Calculated properties

- CoCuBa2N2 (P2/c): r²SCAN ΔE_f -0.52 eV per atom
- Pt2CoMo (P-1): r²SCAN ΔE_f -0.26 eV per atom
- V12Fe5B2 (Cmmm): GGA-PBEsol ΔE_f -0.29 eV per atom
- GeSb4Se4 (R-3m): r2SCAN+rVV10 ΔE_f -0.17 eV per atom
- CuCs4Sb3 (P2_1): r²SCAN ΔE_f -0.49 eV per atom
- GaAg3I4 (Cmcm): r2SCAN+rVV10 ΔE_f -0.29 eV per atom
- SnNbF6 (Cmce): r2SCAN+rVV10 ΔE_f -3.00 eV per atom
- MoCaO3 (P-1): r²SCAN ΔE_f -2.52 eV per atom; vs lab value: MoCaO3 (Pnma): formation enthalpy = -296 kcal/mol (298 K)
- Ni2CoGe2 (C2/m): r²SCAN ΔE_f -0.19 eV per atom
- Mg4InPSe4 (Cmc21): r2SCAN+rVV10 ΔE_f -1.19 eV per atom
- ZrPb2O4 (P4_2/mbc), nonmagnetic calculation: r2SCAN+rVV10 ΔE_f -2.32 eV per atom
- W3O5 (C2/m): r²SCAN ΔE_f -1.86 eV per atom